low-density a-InGaZnO4 (ρ = 4.75 g/cm³), Zn atom (bonded to 4 O; 2.66 Å from the defect) at interstitial H (charge -1; as H on metal; nearest metals Ga at 1.6 Å, In at 2.3 Å, Zn at 2.7 Å, Ga at 3.0 Å and Ga at 3.0 Å) by HSE06 on r2SCAN geometries (remark: such values missed their lab check; a learned potential made the glass; usually not the lowest form at this charge; includes a lasting rearrangement of the glass) → C_Q(⁶⁷Zn) -15.4 MHz
substrate-free HfO2 film 2 cation layers thick, cut parallel to the (010) plane of the antipolar Pbca crystal, indexed with a = 10.0 Å, b = 5.2 Å, c = 5.0 Å, no adsorbates by r2SCAN on r2SCAN+rVV10 geometries (remark: not checked against measurements) → energy of the uncleaved crystal above the bulk monoclinic phase (space group P21/c) 44.1 meV per cation
ordered Hf0.5Zr0.5O2 (Pc), F-vacancy pair (F_O–V_O), chemically ordered alloy, most stable configuration at every charge state by DD-r2SCAN (remark: its two charges lie on unlike sites or axes; not checked against measurements) → ε(0/3-) − Ev 5.55 eV, pressure coefficient of the energy separation from the VBM up to the (0/-3) level 16 meV/GPa, ∂(E_CBM − ε(0/-3))/∂P -2 meV/GPa
the gas-phase dissociative electron attachment e⁻ + Ti(SiH3)Cl3 → TiCl3⁻ + SiH3 by CCSD(T)//ωB97X-D3(BJ) (remark: not checked against measurements; some of this molecule's thresholds have a large triples correction) → thermochemical reaction threshold ΔE(0 K) -0.14 eV
Sn at the Σ9 (221)[1-10] symmetric tilt grain boundary in fcc Au, substituting for Au 4.0 Å from the boundary plane, one solute atom per 0.77 nm² by r2SCAN meta-GGA (remark: this method missed its lab check) → solute segregation energy, referenced to a substitutional site in bulk Au (negative values favour segregation) -0.11 eV
gaseous C2HCl3⁻, doublet, anion of: trichloroethylene by ωB97X-D3(BJ) → E_ZPE 0.604 eV, lowest harmonic wavenumber ν̃_min 58 cm⁻¹, highest harmonic frequency 3263 cm⁻¹
gas-phase dissociative ionization e⁻ + PhCHO → C7H5O (SMILES O=[C]c1ccccc1) + H⁺ + 2 e⁻, parent molecule: benzaldehyde by ωB97M-V//ωB97X-D3(BJ) → thermochemical reaction threshold ΔE(0 K) 17.29 eV
SiCl3F adsorbate on Mo3Si(110), Si-terminated by optB88-vdW//rev-vdW-DF2 (remark: the same calculation in rev-vdW-DF2 missed its lab check on binding energies) → harmonic Gibbs free energy of adsorption at 10 Pa and 200 °C 0.69 eV, harmonic Gibbs free energy of adsorption at 10 Pa and 300 °C 0.93 eV, harmonic Gibbs free energy of adsorption at 10 Pa and 400 °C 1.16 eV
gaseous Sn(CF3)Cl3 by PBE0-D3(BJ) → magnitude of the dipole moment 0.21 D, HOMO energy level -9.44 eV, calculated HOMO-LUMO energy gap 6.64 eV, zero-point energy (ZPE) 45.4 kJ/mol, standard molar entropy at 298 K 432 J/(mol K), strongest infrared absorption peak, harmonic wavenumber 1136 cm⁻¹
HfCl4 adsorbed on the Ru(0001)(2×2)-O surface with O in hcp hollows at 1/4 ML, 0.99 intact molecules per nm² by r2SCAN+rVV10 → surface deformation energy 0.56 eV, adsorbate preparation energy 2.02 eV, interaction energy between the distorted adsorbate and distorted surface -5.38 eV, non-local van der Waals contribution to the adsorption energy -0.83 eV, ΔE_ZPE on adsorption 0.02 eV, ω_max of the adsorbate (harmonic) 368 cm⁻¹
the reaction Ir(cod)Cp(g) + 5/4 CH3CH2OH(g) → Ir(s) + 13/8 cod(g) + 5/4 CH3CHO(g), cod: 1,5-cyclooctadiene by rev-vdW-DF2 (remark: this method missed its lab check, putting depositions too far uphill) → reaction energy (electronic) 0.07 eV, reaction Gibbs energy at 200 °C with all gaseous species at partial pressures of 1 bar -0.62 eV, reaction Gibbs energy at 300 °C with all gaseous species at partial pressures of 1 bar -0.75 eV, reaction Gibbs energy at 400 °C with all gaseous species at partial pressures of 1 bar -0.88 eV
amorphous InGaZnO4 with an amorphous SiO2 overlayer, Ga atom (bonded to 3 O at 1.79 to 1.85 Å and 1 F at 1.90 Å; bonded to the added F; 2.7 Å into the amorphous InGaZnO4 from the interface) at an O vacancy with added F (charge +1; 1.3 Å into the amorphous InGaZnO4 from the interface) in a stack by HSE06 ΔSCF (remark: atoms' shifts narrowly missed their lab check; one small model of the interface; includes a wider rearrangement of the stack) → gallium 2p binding energy minus its average over the interior of the amorphous InGaZnO4 lacking the defect 0.54 eV
amorphous InGaO_x (In/Ga = 1/5), Ga atom (bonded to 4 O at 1.81 to 1.88 Å) (the higher in coupling of 2 such), pristine, quenched model 2 by LAK on r2SCAN geometries (remark: such values missed their lab check; a learned potential made the glass) → gallium-71 quadrupolar coupling C_Q -13.0 MHz
substitutional Al on an In site with added H near the amorphous Al2O3/amorphous In3GaZn2O8 interface, at a depth of 0.1 Å in amorphous Al2O3 from interface 1 by r2SCAN meta-GGA (remark: one site in one model; this method missed its lab check) → O–H separation at charge state +1 0.972 Å, oxygen–hydrogen harmonic stretching wavenumber, charge state +1 3644 cm⁻¹, anharmonic O-H stretch LVM frequency, charge state +1 3457 cm⁻¹, harmonic ν̃(O–D) for defect charge +1 2653 cm⁻¹, O-D stretch frequency including anharmonicity, defect charge +1 2553 cm⁻¹
aqueous equilibrium [PbCl3]⁻ + Cl⁻ + H2O ⇌ [PbCl4(H2O)]²⁻ by ωB97M-V/SMD//B3LYP-D4 with no outer waters (remark: this method missed its lab check; the method's mean absolute error on like measurements is 8.1 log units) → lg K for complex formation at 25 °C -4.5, standard reaction free energy ΔG° at 25 °C 25.6 kJ/mol
amorphous SiO2, reaction Si-O + HF → Si-F + H-O of one molecule with one Si-O bond, at one 1.63 Å bond picked as typical, with the attacked Si bonded to 4 O, and the leaving O to 2 Si at an angle of 128° to the bond by r2SCAN on r2SCAN+rVV10 geometries (remark: the same calculation in r2SCAN+rVV10 missed its lab check on reaction energies; a learned potential made the glass) → reaction energy relative to the gas-phase molecule and the pristine glass (negative = exothermic) 0.36 eV
reaction Mo((CH3)3CN)2(N(CH3)2)(NH2)* → Mo((CH3)3CN)2(NH2)* + N(CH3)2* on Mo/N-terminated β-Mo2N(001) by rev-vdW-DF2 (remark: this method missed its lab check; the program warned about an electronic state) → forward barrier Ea,fwd, referenced to the adsorbed reactant 1.23 eV
Au_2 on clean TaC(100), most favorable adsorption geometry found, cluster unreacted with the surface by r2SCAN+rVV10 (remark: this method missed its lab check) → average adatom–adatom binding energy per atom of the cluster, isolated-adatom reference (positive = attractive) 0.10 eV, ΔE for detaching one adatom to infinite separation on the surface 0.21 eV, E_f/atom, referenced to the bulk metal 0.80 eV, cluster binding energy per atom with respect to atoms in vacuum (> 0 if bound) 3.02 eV
the gas-phase dissociative electron attachment e⁻ + WOBr3 → WBr3 + O⁻ by B2GP-PLYP-D3(BJ)//ωB97X-D3(BJ) (remark: not checked against measurements) → thermochemical reaction threshold ΔE(0 K) 5.98 eV
atomic C adsorbed on Ni/Si-terminated NiSi(111) precovered with 7.8 Si per nm², 1.16 nm² cell by rev-vdW-DF2 (remark: the surface itself rearranges) → shortest C-Si distance (adsorbate C, surface Si) 1.88 Å
bare Cu(100), ordered monolayer of the phosphonic acid C12H27O3P (R-PO(OH)2 → RPO3* + H2, R = dodecyl), 5.26 molecules per nm², 2 per cell by r2SCAN+rVV10 on rev-vdW-DF2 geometries (remark: not checked against measurements) → average reaction energy per adsorbate (uncoated surface and gas as reference, negative = favourable) -1.72 eV, bare-surface work function Φ0 4.66 eV
HI adsorbed on Al/Ir-terminated IrAl(110) by r2SCAN+rVV10//rev-vdW-DF2 (remark: the same calculation in rev-vdW-DF2 missed its lab check) → adsorption energy E_ads (negative = bound) -0.76 eV
Si0.5Ge0.5(100)(2×1) with one H per dimer atom, etch step (*Si)2(*SiH)GeH + HCl(g) → (*Si)(*SiH)GeHCl + *SiH (HCl breaking the Ge-Si back bond), four-coordinate germanium site, initial bond distances 1.54 Å to hydrogen and 2.40, 2.41 and 2.44 Å to silicon, 1.22 nm² cell by rev-vdW-DF2//r2SCAN+rVV10 (remark: not checked against measurements; one random arrangement of the alloy; other bonds change too) → energy of the product relative to the separated reactants 1.43 eV
(0001)-oriented LaF3 surface, reaction La* + F* + Al(CH3)3(g) → La(CH3)* + AlF(CH3)2(g) at a top La atom (originally bonded to 9 F), surface unit cell of 1.33 nm² by r2SCAN+rVV10 (remark: not checked against measurements) → reaction energy ΔE for taking up the ligand 0.87 eV
Mo self-diffusion along the Σ9 (114)[1-10] symmetric tilt grain boundary in bcc Mo by RPBE (remark: the same calculation in r2SCAN missed its lab check) → Em(V_Mo) along [1-10] 1.00 eV, Em(V_Mo) along [22-1] 1.00 eV, Mo SIA migration energy along [1-10] 0.44 eV, Mo SIA migration energy along [22-1] 0.79 eV
Al-site Ta at the [001] symmetric tilt Σ5 (210) boundary in the L1₂ intermetallic Al3Sc, substitutional at the most compressed Al site, one solute per 1.12 nm² by r2SCAN meta-GGA (remark: not checked against measurements) → segregation energy relative to a substitutional site in bulk Al3Sc (negative = favorable segregation) -0.50 eV
SiBrCl(ads) → SiBr(ads) + Cl(ads) on Si-terminated C54-phase TiSi2(111) by r2SCAN+rVV10//rev-vdW-DF2 (remark: the same calculation in rev-vdW-DF2 missed its lab check; the saddle has no imaginary mode on a rigid slab; the surface itself rearranges) → forward barrier Ea,fwd, referenced to the adsorbed reactant 0.62 eV
Si adatom on the CrB-type ZrSi(111) surface with mixed Si/Zr termination, most stable bulk-truncated termination by r2SCAN meta-GGA (remark: not checked against measurements) → effective energy of formation at 300 °C with respect to the bulk stoichiometric crystal 0.45 eV
aluminum interstitial in amorphous ZnSnO3, q = +3, mean over supercells by PBEsol on r2SCAN geometries (remark: not checked against measurements; a learned potential made the glass) → energy barrier to migrate 10 Å from the most stable site 2.43 eV
V_O with added F near the a-HfO2/a-InGaZnO4 interface, at a depth of 1.0 Å in amorphous InGaZnO4 from interface 1 by HISS (remark: one site in one model; includes a wider rearrangement of the stack; a lower structure may be missing; not checked against measurements) → passivation energy with respect to molecular F2 for EF at midgap of amorphous InGaZnO4 (exothermic < 0) -2.53 eV, passivation energy relative to HF less 1/2 H2, EF at midgap of amorphous InGaZnO4 (negative if exothermic) 0.51 eV
gas-phase reaction IrCp(cod) → Ir(cod) + Cp, cod: 1,5-cyclooctadiene by ωB97M(2)//PBE0-D3(BJ) (remark: not checked against measurements) → bond dissociation energy at 298 K (as an enthalpy) 515.7 kJ/mol
the reaction SiHBr3* → SiBr3* + H* on Si-terminated hexagonal MoSi2(10-11) by harmonic transition-state theory on optB88-vdW//rev-vdW-DF2 (remark: the same calculation in rev-vdW-DF2 missed its lab check on barriers; the surface itself rearranges; DFT didn't follow the whole path) → log10 of the reverse rate constant in s⁻¹ at 300 °C, per site at unit coverages 3.7